{"compound": "a-Ga-Zn-O (cation ratio Ga:Zn = 1:2)", "system": "Zn atom (neighbours O at 1.98 and 2.10 Å; H at 1.56 Å; nearest metal Zn at 2.71 Å; 1.56 Å from the defect) at an O vacancy with one H 2.6 Å away (charge -1; as H on metal; the missing O was bonded to 4 Zn; the metals nearest to the vacant site are Zn at 1.5 Å, Zn at 1.6 Å, Zn at 1.8 Å, Zn at 2.1 Å and Zn at 3.5 Å)", "method": "r2SCAN ΔSCF", "remark": "not checked against measurements; a learned potential made the glass; metals trap two of the electrons, and in HSE06 such forms are almost never as stable as charge +1; without the cell's charged background, about 0.2 eV higher per unit of positive charge", "Zn 2p XPS binding energy shift vs. the mean over Zn atoms in the defect-free film [eV]": 0.07}
{"compound": "a-Ga-Zn-O (cation ratio Ga:Zn = 1:5)", "system": "Zn atom (bonded to 4 O; 4.00 Å from the defect) at an O vacancy holding two H (charge 0; as two H on metals; the missing O was bonded to 1 Ga and 3 Zn; nearest metals Zn at 1.6 Å, Ga at 2.0 Å, Zn at 2.2 Å, Zn at 2.3 Å and Ga at 3.3 Å)", "method": "r2SCAN", "remark": "such values missed their lab check; a learned potential made the glass", "⁶⁷Zn NMR quadrupolar coupling parameter C_Q [MHz]": -21.9, "EFG asymmetry parameter η": 0.52}
{"compound": "single Co adatom on Mn-substituted Al(111) (Mn in 1/4 of the top layer)", "method": "transition-state theory on PBEsol", "remark": "not checked against measurements; the adatom is metastable, as it's lower once it enters or rearranges the surface; the adatom is partly embedded, or the surface buckles under it; functionals disagree on its spin; the added element's arrangement is assumed; the prefactor is assumed, and may be tenfold off; only a scale, as the barrier is under 3 kT", "single-path rate of place exchange between adatom and surface atom at 400 °C [s⁻¹]": 1e+12}
{"compound": "bare silicon (001) surface with a 2×1 reconstruction", "system": "band of the Ge-N stretch of NH2 bonded to Ge (mixed with the wag of NH2 bonded to Ge; one mode per cell) at the reacting site after the step NH3(g) → NH2* + H* (at neighbouring atoms of two dimers in one row (bare Ge and bare Ge)), in-plane cell area of 2.4 nm²", "method": "r2SCAN+rVV10", "remark": "the product may have lower forms", "band position (harmonic approximation) [cm^-1]": 574}